Computed values

| Compound | Symmetry | Functional | E_form [eV atom⁻¹] |
|---|---|---|---|
| Cd1 S1 Se4 Zn4 | I-4m2, tetragonal | PBEsol | -0.66 |
| Ni4 Pt3 | R3, rhombohedral | PBEsol | -0.04 |